{"compound": "a-InGaZnO (In:Ga:Zn = 2:1:1)", "system": "In atom (bonded to 6 O; 3.75 Å from the defect) at an O vacancy holding two H (charge +2; as one H on metal and a hydroxyl; the missing O was bonded to 3 In; nearest metals In at 1.9 Å, In at 2.1 Å, In at 2.3 Å, In at 3.1 Å and Ga at 3.3 Å)", "method": "DFT-r2SCAN", "remark": "such values missed their lab check, which had only other elements; a learned potential made the glass", "¹¹⁵In NQCC (C_Q) [MHz]": 198, "EFG tensor asymmetry": 0.67}
{"compound": "diniobium nitride (Nb2N)", "space_group": "P-31m", "system": "Vac_Nb×, removed Nb referred to the pure element", "method": "RPBE on rescaled r2SCAN geometries", "remark": "not checked against measurements", "E_form [eV]": 2.65}